DD-RSH-CAM predicts that a Ti atom occupying an Al lattice site in cubic ordered Ga0.75Al0.25P [P-43m] (ordered alloy) has a shortest Ti–P separation, defect charge 0 of 2.44 Å, a titanium displacement from the lattice site in the 0 charge state of 0.01 Å, a shortest Ti–P separation, defect charge -1 of 2.47 Å and a titanium displacement from the lattice site in the -1 charge state of 0.01 Å. PBE0-D3(BJ)/SMD//B3LYP-D4 predicts that the aqueous cleavage of the W-O bond of WO2(OH)-OWO2OH (a cluster model of WO3) by water (6 further explicit waters, in pure water, hydrolysis) (remark: this method missed its lab check; the metal has fewer neighbors than in many solids, so may react far more easily than its film; the metal may hold too few waters; ωB97M-V's barriers on metals are below measured ones; forms with a further bridge, which can be much lower, were left out) has a Gibbs free energy barrier at 25 °C (largest rise from the reactants or any preceding minimum) of 45.6 kJ/mol and a log10 of the reaction rate per bond in 1/s from the Eyring equation for pure water at 25 °C of 4.8. transition-state theory on r²SCAN+rVV10 predicts that the reaction Hf-O + NH3 → Hf-NH2 + H-O of one molecule with one Hf-O bond in amorphous HfAl2O5 (at one 3.89 Å bond picked for a low transition state, with the attacked Hf bonded to 6 O, and the leaving O to 1 Al and 2 Hf at angles of 64°, 67° and 134° to the bond) (remark: not checked against measurements; a learned potential made the glass; other bonds change too; may be several orders of magnitude too high; the search is unsure in glasses with a metal; the attacked bond doesn't fully break; a higher saddle may lie on the way; counted from a lower form of the glass; no tunnelling or back reaction) has a decadic logarithm of the rate in s⁻¹, normalised per bond, with the dissolved molecules in equilibrium with 1 bar of gas at 25 °C of 6.6. r²SCAN+rVV10 gives the ligand transfer F* + TiCl4 → Cl* + TiFCl3, which hands Cl to a top Ga atom (originally bonded to 3 N and 3 F) on GaN(0001) with three F for every four top Ga atoms (simulation cell with a 1.40 nm² cross-section parallel to the surface) (remark: other bonds change too; the polar slab has an unscreened field; the saddle may be that of another motion) a net Bader charge on the reacting F atom at the saddle point of -0.75 e, a net Bader charge on the reacting Ti atom at the saddle point of 2.14 e and a net Bader charge on the reacting Cl atom at the saddle point of -0.62 e. r2SCAN predicts that a Ga atom (neighbours O at 1.88, 1.92, 1.98, 2.03 and 2.04 Å; nearest metal Zn at 3.06 Å; 5.62 Å from the defect) at an O vacancy with one H 2.5 Å away (charge 0; as H on metal; the missing O was bonded to 2 In and 2 Zn; the metals nearest to the vacant site are In at 2.3 Å, Zn at 2.4 Å, Zn at 2.4 Å, In at 2.8 Å and Zn at 2.9 Å) in InGaZnO4 in the amorphous state (remark: a learned potential made the glass; it may ionize in a larger cell; this form is never the stable one in HSE06) has a N_s↑ − N_s↓ in the atom's PAW sphere of 0.008 electrons, a spin-up minus spin-down p occupancy of the atom's PAW sphere of 0.003 electrons and a d-projected spin population within the atomic PAW sphere of 0.001 electrons. binary-encounter-Bethe (BEB) theory on Hartree-Fock orbitals with an ωB97M-V threshold gives gaseous Bi(NH2) (name: amidobismuth) (remark: this method missed its lab check) a maximum total electron ionization cross section σ_max of 7.77 Å². optB88-vdW//rev-vdW-DF2 gives the reaction CH3* → CH2* + H* on Al-terminated Al3Ti(110) precovered with 8.6 CH3 per nm² (1.4 nm² of surface per periodic cell) (remark: the same calculation in rev-vdW-DF2 missed its lab check on clean surfaces' barriers; the surface itself rearranges; the layer rearranges into a lower form than its reference; an adsorbed state may be short-lived; the layer has a lower arrangement that the search missed; the layer is metastable; only an estimate, as no saddle converged) a reverse activation barrier from the separately adsorbed products of 1.15 eV. r2SCAN gives an O atom (bonded to 3 In and 1 Ga; 3.36 Å from the defect) at an O vacancy holding one H (charge -1; as H on metal; the missing O was bonded to 2 In and 2 Zn; nearest metals In at 1.7 Å, In at 2.1 Å, Zn at 2.3 Å, Zn at 2.3 Å and In at 3.2 Å) in amorphous In-Ga-Zn-O (In:Ga:Zn = 4:2:3) (remark: not checked against measurements; a learned potential made the glass; metals trap two of the electrons, and in HSE06 such forms are almost never as stable as charge +1; without the cell's charged background, about 0.2 eV higher per unit of positive charge; with the core hole its sign may differ) an O 1s XPS binding energy shift (initial-state approximation) referenced to the mean of all O sites in the defect-free film of 0.16 eV and an initial-state O 1s core-level binding energy shift relative to the same atom in the defect-free structure of -0.20 eV. HSE06-D3(BJ)//r²SCAN+rVV10 with a ωB97M-V cluster correction gives the etch step (*Si)(*SiH)2Si(OH) + H2O(g) + NH3(g) → (*SiH)2Si(OH)2 + *SiH + NH3(g) (H2O breaking the Si-Si back bond, with NH3 as the proton's relay) on hydrogen-terminated silicon (110) with one Si-H bond per top-layer atom (computational cell spanning 1.25 nm² in the surface plane) (remark: not checked against measurements) a simultaneous adsorption energy of both reactant molecules (below zero when bound) of -0.81 eV, an E(separated products) − E(separated reactants) of -0.54 eV, a ΔE (separated reactants → adsorbed products) of -0.71 eV and a desorption energy E_des of the volatile product of 0.17 eV. r²SCAN+rVV10 predicts that initially unpassivated gold (111) surface with chlorine adsorbed to an areal density of 3.4 atoms/nm² (simulation cell with a 0.87 nm² cross-section parallel to the surface) has an average net charge from Bader analysis per added Cl atom in the fcc hollow position, coordinated by 3 Au of -0.41 e and a mean bonded Cl–Au interatomic distance for added chlorine occupying an fcc hollow and attached to 3 Au of 2.645 Å. HSE06 gives a germanium vacancy close to the interface between SiO2 and Si0.75Ge0.25(001) strained to the Si lattice constant (4.7 Å into Si0.75Ge0.25 from interface 2, local environment 1 Ge + 3 Si) (remark: one site in one model; one charge is only metastable; a nearby site is lower; a lower state of another sort isn't counted; this method missed its lab check) a defect transition level (+1/0) above E_V of Si0.75Ge0.25 of -0.07 eV, a thermodynamic transition level (+1/0), energy below the conduction band edge of Si0.75Ge0.25 of 0.98 eV, a +1/0 CTL referenced to the VBM of amorphous SiO2 of 4.33 eV and an E_c − E(+1/0), amorphous SiO2 of 3.14 eV. r²SCAN+rVV10 gives a free-standing (001) slab of polar orthorhombic (Pca21) ZrO2 with 6 cation layers (polar axis along c, 1×2 supercell (53 Å²) with 2 OH⁻ adsorbed on the positive surface and 2 H⁺ on the negative surface, 1 Zn substituting for Zr and 1 oxygen vacancy, dopants in the outermost cation layer of the positive polar surface) (remark: this method missed its lab check; the doped film is only metastable; the doped film is only metastable with the dopants in the middle; includes a rearrangement of a face with the dopants in the middle) a dopant segregation energy referenced to the mid-film site, negative when segregation is favored of -0.383 eV per Zn. RPBE at r²SCAN's lattice gives C on O's site next to Sc on Hf's site in HfO2 [Pca21] (charge +3, at a 3-fold site of O, C1 symmetry) an average distance between the defect C atom and 2 neighboring O atoms of 1.328 Å. ωB97X-D3(BJ) predicts that the transition state of the gas-phase protolysis MoH2(EtCp)2 + CH3OH → MoH(CH3O)(EtCp)2 + H2 (on the singlet surface) has a H···H distance (forming bond) of 0.93 Å and a Mayer bond order of the forming H-H bond of 0.62. r2SCAN predicts that a Ga atom (bonded to 4 O; 3.41 Å from the defect) (the higher in coupling of 2 such) at an O vacancy with two H 4.0 and 5.8 Å away (charge +2; as one H on metal and a hydroxyl; the missing O was bonded to 3 Ga; the metals nearest to the vacant site are Ga at 2.1 Å, Ga at 2.2 Å, Ga at 2.6 Å, Ga at 2.8 Å and Ga at 3.0 Å) in amorphous In-Ga oxide (In:Ga = 1:5) (remark: such values missed their lab check; a learned potential made the glass; includes a lasting rearrangement of the glass) has a ⁷¹Ga quadrupole coupling constant (C_Q) of -14.7 MHz and an electric field gradient asymmetry parameter of 0.12. r2SCAN predicts that Mn substitutionals on Si sites at the (131) TB in C54 TiSi2 (1.37 solute atoms per nm², with a the shortest axis and c the longest) has a shortest manganese-silicon distance of 2.50 Å, a shortest manganese-titanium distance of 2.73 Å, a Bader charge on the manganese solute of 0.32 e, a solute-induced expansion normal to the boundary (relative to the clean boundary) of 0.07 Å and a Mn impurity moment of 3.38 μ_B.